Crystal & Functional & log₁₀(ρc in Ω·cm²) \\
\hline
Si0.5Ge0.5/amorphous Ti0.50(Si,Ge)0.50 interface (sample 12) with P in place of Si at site 2 of layer 3 (neighboring atoms: 2 Ge and 2 Si) & a tunnelling model on HSE06+SOC & -9.35 \\
Si0.5Ge0.5/amorphous Ti0.50(Si,Ge)0.50 interface (sample 3) with Ga in place of Si at site 1 of layer 3 (neighboring atoms: 2 Ge and 2 Si) & a tunnelling model on HSE06+SOC & -9.07 \\
P for Si in plane 2 (site 2, with 1 Co and 4 Si as neighbours) at a contact of amorphous Co0.50Si0.50 on Si, sample 1 & a tunnelling model on HSE06+SOC & -8.79 \\
amorphous Ti0.50(Si,Ge)0.50 contact to Si0.5Ge0.5 with Ge replaced by B at film site 3 (neighbouring atoms 4 Ti and 3 Si, wide sample 3) & a tunnelling model on HSE06+SOC & -8.71 \\
P_Si at the a-Ni0.50Si0.50/Si contact (plane 2, site 2, 4 Si neighbours, sample 2) & a tunnelling model on HSE06+SOC & -9.26 \\
Si0.5Ge0.5/amorphous Ti0.33(Si,Ge)0.67 interface (sample 2) with As in place of Si at site 1 of layer 1 (neighboring atoms: 2 Ge and 2 Si) & a tunnelling model on HSE06+SOC & -8.85 \\
B for Si in plane 4 (site 1, with 4 Si as neighbours) at a contact of amorphous Ti0.50Si0.50 on Si, sample 26 & a tunnelling model on HSE06+SOC & -9.03 \\
As for Si in the film (site 13, with 6 Ti and 2 Si as neighbours) at a contact of amorphous Ti0.50Si0.50 on Si, sample 6 & a tunnelling model on HSE06+SOC & -9.19 \\
Sn_Si at the a-Mo0.33Si0.67/Si contact (plane 4, site 1, 4 Si neighbours, sample 2) & a tunnelling model on HSE06+SOC & -9.11 \\
B_Si at the a-Hf0.50Si0.50/Si contact (plane 3, site 2, 4 Si neighbours, sample 1) & a tunnelling model on HSE06+SOC & -9.18 \\
Si-site Sb at the junction of amorphous Ti0.50Si0.50 with Si (wide sample no. 9, plane 1, site no. 2, local environment: 1 Ti, 4 Si) & a tunnelling model on HSE06+SOC & -9.08 \\